r2SCAN run on Dy6Ni2Ga (space group Immm) finished: perceptual lightness L* = 79, redness (a*) = 1, b* value = 4, CIELAB chroma = 4
HSE06 run on PdAu4Sn (space group C2/m) finished: calculated energy gap = 0.00 eV
r2SCAN run on Y2Ir2ZnAl (space group Ibam) finished: volume-specific absorption cross-section σ_abs/V of a small sphere in H₂O (400–700 nm) = 15 μm²/μm³, volume-specific absorption cross-section σ_abs/V of a small sphere in H₂O (700–1350 nm) = 4.6 μm²/μm³
r2SCAN run on La2MgPd3Si4 (space group P-4m2) finished: perceptual lightness L* = 74, redness (a*) = 2, b* value = 5, CIELAB chroma = 5